Task: estimate the HSE06 result for substitutional Cu on the Ti site (site 2 of 2) in D024 TiPt3 (1/8 substitution).
Answer: density of states within about 0.4 eV of the Fermi level 0.394 states/eV per atom

Q: What does PBEsol give for TaW4Mo (space group P-3m1, trigonal)?
A: The density of states within about 0.4 eV of the Fermi level is 0.442 states/eV per atom.

Q: What does mBEEF give for Sc8As3Te3Se (space group R-3m)?
A: The density of states within about 0.4 eV of the Fermi level is 0.524 states/eV per atom.

Task: estimate the optB88-vdW result for substitutional Sb on the Si site (site 1 of 2) in Hf5Si4 (space group P41212, tetragonal) (1/16 substitution).
Answer: density of states within about 0.4 eV of the Fermi level 0.499 states/eV per atom